First-principles data

When a C_S center in 1T-HfS2 is calculated with hybrid DFT (HSE06), the (0/2-) level relative to the valence band maximum is 0.81 eV and the (0/2-) level's depth below the conduction band minimum is 1.03 eV.
When Cu on Ga's site in CuAu-ordered GaAlAs2 (space group P-4m2) (an ordered alloy) is calculated with G0W0 from r2SCAN + r2SCAN relaxation energies (remark: less sure for a partly filled d or f shell; not converged with the cell's size; not checked against measurements), the (-/2-) level relative to the valence band maximum is 0.93 eV.
We ran G0W0 from r2SCAN + r2SCAN relaxation energies on an Y_C center in 3C-SiC (remark: a charge may not be stable; less sure for a partly filled d or f shell; a doubtful quasiparticle; not converged with the cell's size; not checked against measurements) and found that its (2+/+) level relative to the valence band maximum is 1.88 eV.
When H adsorbed on free-standing monolayer 1T-SnSe2 is calculated with dielectric-dependent range-separated hybrid r2SCAN (remark: depends on the cell's size; such values missed their lab check), the acceptor ionization energy (0/-) is 2.01 eV, the (0/-) level's depth below the conduction band minimum is 0.35 eV and the defect level ε(0/-1) with respect to the vacuum level is -5.03 eV.
When In at the Sn site of monolayer SnS in its puckered, phosphorene-type phase (free-standing) is calculated with r2SCAN+rVV10 (remark: such values missed their lab check), the (+/-) level relative to the valence band maximum is 0.77 eV, the (+/-) level's depth below the conduction band minimum is 1.10 eV and the defect level ε(+1/-1) with respect to the vacuum level is -4.18 eV.
We ran hybrid DFT (HSE06) on a Ta_i center in beta-MoSi2 (remark: an unsure finite-size correction; a lower state may be missing; the guest may have taken a host atom's site; spin-orbit coupling matters here, and is left out; less sure for a partly filled d or f shell; this method missed its lab check) and found that its (+/-) level relative to the valence band maximum is 0.25 eV and its (+/-) level's depth below the conduction band minimum is 0.28 eV.
We ran DD-RSH-CAM on C on O's site in MgO (space group Fm-3m) (remark: an unsure finite-size correction; the carriers may be the host's own; a charge may not be stable; the host's gap may be too wide) and found that its (6+/4+) level relative to the valence band maximum is 1.76 eV and its (6+/4+) level's depth below the conduction band minimum is 6.76 eV.
We ran r2SCAN+rVV10 on an adatom of H on free-standing monolayer MoSi2N4 (remark: depends on the cell's size; one charge is never the lowest in HSE06 (negative U); such values missed their lab check) and found that its acceptor ionization energy (0/-) is 0.65 eV, its (0/-) level's depth below the conduction band minimum is 1.26 eV and its defect level ε(0/-1) with respect to the vacuum level is -4.83 eV.